hydroxylated α-Al2O3 (0001) facet with bridge-bonded OH at a surface concentration of 15.3/nm², Hf atom (in C3H9HfO3; bonded to 3 O, and to 3 O of the surface) of the adsorbed product of the step O-H* + Hf(OMe)4 → O-Hf(OMe)3* + MeOH, at a coverage of 0.73/nm²; PBEsol ΔSCF on r2SCAN+rVV10 geometries (remark: not checked against measurements; the product may have lower forms; less sure for a transition metal in a compound); core-level Hf 4f7/2 binding-energy shift (relative to Hf bonded to 4 O in gaseous Hf(OMe)4): -1.64 eV
CuAu-type In0.5Ga0.5As, Zn_Ga, In and Ga in alternate (001) planes (the real alloy is mostly random), charge -1, atom: As with 1 Ga at 2.44 Å, 1 Zn at 2.47 Å and 2 In at 2.60 Å, 2.5 Å from the defect; HSE06 ΔSCF on r2SCAN geometries (remark: such values missed their lab check; one k-point can split like atoms by about 0.3 eV); core-level As 3d binding-energy shift (relative to the perfect crystal): -0.48 eV
rutile-type TiO2 with 1 Zr substituted for Ti per 8 formula units, (101) layer strained to match IrO2 in plane, space group P-1, indexed on the ideal rutile cell; DFT-PBEsol (remark: the same calculation in PBEsol on the r2SCAN+rVV10 structure missed its lab check; for one orientation of the dopants); optical permittivity along a: 7.07; optical permittivity along b: 6.79; optical permittivity along c: 8.12
reaction chain-C6* → CCCCC* + C* on Al/Co-terminated CoAl(110), chain-C6: a chain of bare carbon atoms; rev-vdW-DF2; C-C distance in the transition state (breaking bond): 2.06 Å; magnitude of the transition state's imaginary frequency (rigid slab): 269 cm-1; net Bader charge on the adsorbate in the transition state: -3.40 e; zero-point correction to the forward barrier: -0.04 eV
c-boron monoarsenide, Co_B; DD-RSH-CAM (remark: this method missed its lab check on levels); zero phonon line (electron capture at charge 0): 1.33 eV; relaxation energy (electron capture at charge 0): 0.12 eV; mean phonon energy (electron capture at charge 0): 69 meV; lower bound on the Huang Rhys factor (electron capture at charge 0): 1.8; classical barrier to nonradiative capture (electron capture at charge 0): 2.90 eV; emission peak if radiative (electron capture at charge 0): 1.20 eV
gas-phase Cl-loss channel [SiH2ClI]⁺ → [SiH2I]⁺ + Cl; ωB97M-V//ωB97X-D3(BJ) (remark: not checked against measurements); dissociation energy at 0 K: 2.56 eV
bare monoclinic HfO2(-111), ordered monolayer of the alcohol C8H18O (R-OH → RO* + H*, R = octyl, H* on a surface anion); BEEF-vdW on rev-vdW-DF2 geometries (remark: this kind of calculation missed its lab check; at one density or more, protons moved, so the layer isn't quite the equation's product); packing density with the lowest energy per molecule (out of 2.29 and 4.58): 2.29 molecules/nm²
a free-standing (011) film of 8 cation layers cut from polar orthorhombic (Pca21) Hf0.5Zr0.5O2, polar axis c, Hf and Zr in alternate planes, with 4 H2O taken up on each face and 1 × (H⁺ taken off on the positive face and H⁺ added on the negative face) per 37 Å² cell; r2SCAN+rVV10 (remark: not checked against measurements); surface stress along the cell's 5.25 Å edge (positive if tensile): -0.92 N/m; surface stress perpendicular to the cell's 5.25 Å edge (positive if tensile): 0.76 N/m; magnitude of the shear surface stress along the cell's 5.25 Å edge: 0.08 N/m
amorphous In-Ga-Zn oxide (In:Ga:Zn = 1:1:4), O atom (bonded to 4 Zn; 3.14 Å from the defect) at interstitial H (charge -1; as a hydroxyl; nearest metals Zn at 2.5 Å, Zn at 2.6 Å, In at 2.7 Å, In at 2.8 Å and Zn at 2.9 Å); LAK on r2SCAN geometries (remark: such values missed their lab check; a learned potential made the glass; it may ionize in a larger cell; metals trap two of the electrons, and in HSE06 such forms are almost never as stable as charge +1; the sign means little, as η is near 1); quadrupole coupling C_Q of ¹⁷O: 1.78 MHz
amorphous In-Ga oxide (In:Ga = 1:1), O atom (bonded to 1 In and 2 Ga; to 1 In and 3 Ga without the defect; 2.20 Å from the defect) at an O vacancy holding two H (charge +2; as one H on metal and a hydroxyl; the missing O was bonded to 1 In and 2 Ga; nearest metals In at 2.0 Å, Ga at 2.2 Å, Ga at 2.2 Å, Ga at 3.2 Å and In at 3.3 Å); LAK on r2SCAN geometries (remark: such values missed their lab check; a learned potential made the glass; the structure isn't a minimum in HSE06); quadrupole coupling C_Q of ¹⁷O: 4.01 MHz
gas-phase reaction WF5(NMe2) → WF5 + NMe2; a collision-limit estimate on ωB97M(2)//PBE0-D3(BJ) (remark: not checked against measurements); log10 of an upper bound on the high-pressure rate constant in s⁻¹ (200 °C): -14.1; log10 of an upper bound on the high-pressure rate constant in s⁻¹ (300 °C): -8.2; log10 of an upper bound on the high-pressure rate constant in s⁻¹ (400 °C): -4.0
CaF2-type nickel disilicide; DFT-PBEsol (remark: not checked against measurements); squared Drude plasma energy: 30.6 eV²
bare Si(100) slab with p(2×2) dimer buckling, B atom (bonded to 3 Cl, and to Si of the surface) of intact adsorbed BCl3, at a coverage of 0.85/nm²; HSE06 ΔSCF on r2SCAN+rVV10 geometries (remark: its lab check passed, but had no case like this; at best metastable, as a reacted form is lower); core-level B 1s binding energy (from the vacuum level of the adsorbate-free surface, calibrated to one measured line): 195.42 eV
nitrided SiO2 on 4H-SiC(11-20), C atom (bonded to 3 Si at 1.79 to 1.80 Å; 0.0 Å from the defect's centre; 0.7 Å into the 4H-SiC from the interface) at a C dangling bond (backed by three Si) (charge -1; 0.7 Å into the 4H-SiC from the interface) in a stack; r2SCAN ΔSCF on HSE06 geometries (remark: atoms' shifts narrowly missed their lab check; one small model of the interface); core-level C 1s binding-energy shift (relative to the same atom without the defect): -2.50 eV
alpha-Ga2O3 (space group R-3c), interstitial Ti; r2SCAN with HSE06 band edges (remark: a lower state may be missing; the guest may have taken a host atom's site; an unsure finite-size correction; a charge may not be stable); zero phonon line (hole capture at charge +3): 3.56 eV; relaxation energy (hole capture at charge +3): 1.70 eV; emission width at 300 K (hole capture at charge +3): 0.79 eV
gas-phase dissociation AsHMe2 → AsMe2 + H; PBE0-D3(BJ)//ωB97X-D3(BJ) (remark: not checked against measurements); bond dissociation energy at 0 K: 2.95 eV
tetragonal (P42/nmc) HfO2 with Zr on 75% of the cation sites, with the dopants filling adjacent cation planes in turn, normal to the polar phase's a axis, stress-free, Zr24Hf8O64 cell; r2SCAN+rVV10 (remark: not checked against measurements); Hill bulk modulus: 199 GPa; Hill shear modulus: 75 GPa
reactant complex of the gas-phase reaction Al(CH3CH(CH3)O)(CH3)2 + cyclo[OSiH2OSiH2OSiH2] → Al(OSiH2OSiH2OSiH2CH3)(CH3CH(CH3)O)(CH3), singlet; second reactant: a molecular model of a siloxane ring of three Si; surface modeled: silica; r2SCAN-D4//ωB97X-D3(BJ) (remark: not checked against measurements); enthalpy at 298 K relative to the separated reactants: -95.8 kJ/mol
exchange reaction AlCl3(g) + SiH2I2(g) → AlCl2I(g) + SiH2ClI(g); transition-state theory with Eckart tunneling on ωB97M-V//ωB97X-D3(BJ) (remark: not checked against measurements); log10 of the rate constant in cm³ molecule⁻¹ s⁻¹ (100 °C, high-pressure limit): -20.5; log10 of the rate constant in cm³ molecule⁻¹ s⁻¹ (200 °C, high-pressure limit): -19.3; log10 of the rate constant in cm³ molecule⁻¹ s⁻¹ (300 °C, high-pressure limit): -18.5; log10 of the rate constant in cm³ molecule⁻¹ s⁻¹ (400 °C, high-pressure limit): -17.9
reaction RhCp(CO)2* → Rh(cyclo[CCHCHCHCH])(CO)2* + H* on Rh(111) precovered with 5.1 O per nm², surface cell area 1.57 nm²; harmonic transition-state theory on RPBE//rev-vdW-DF2 (remark: may be too fast, as any rise to the separated fragments isn't counted); log10 of the forward rate constant in s⁻¹ (200 °C): -1.7; log10 of the forward rate constant in s⁻¹ (300 °C): 0.8; log10 of the forward rate constant in s⁻¹ (400 °C): 2.6; log10 of the reaction probability per collision from the gas (300 °C, if the layer doesn't block it): -11.6
gas-phase reaction B(OMe)3 + NH3 → B(NH2)(OMe)2 + MeOH; PBE0-D3(BJ) (remark: not checked against measurements); reaction enthalpy at 298 K: 31.6 kJ/mol; reaction entropy at 298 K and 1 bar: 23 J/(mol K)
4H-SiC (space group P63mc), C on Si's site next to a vacancy of Si, 4H polytype, charge -1, spin 3/2, on the hexagonal site of Si and the quasi-cubic site of Si, about Cs symmetry, nucleus: C with 3 Si at 1.82 to 1.84 Å, 3.41 Å from the atom with the most spin, mean of 2 alike; DD-PBE0 on HSE06 geometries; isotropic ¹³C hyperfine coupling a: 39.0 MHz; axial ¹³C hyperfine coupling b (A∥ = a + 2b): 16.0 MHz; net spin on the atom (in its Voronoi cell): 0.552 electrons
Al/Ir-terminated IrAl(110) with one Ir atom 0.3 Å below the surface replaced by Ag; BEEF-vdW on rescaled rev-vdW-DF2 geometries (remark: the same calculation in rev-vdW-DF2 missed its lab check on pure metals); substitution energy (Ag taken from solid Ag, Ir returned to solid Ir): 0.84 eV; segregation energy (from the like site 4.4 Å deep, negative if this site is favored): -1.52 eV
the reaction SiClN(CH3)2* → N(CH3)2* + SiCl* on Si-terminated CoSi2(111); harmonic transition-state theory on optB88-vdW//rev-vdW-DF2 (remark: the same calculation in rev-vdW-DF2 missed its lab check on barriers); log10 of the forward rate constant in s⁻¹ (200 °C): 7.0; log10 of the forward rate constant in s⁻¹ (300 °C): 8.0; log10 of the forward rate constant in s⁻¹ (400 °C): 8.8; log10 of the backward rate constant in s⁻¹ (300 °C, per site at unit coverages): 10.4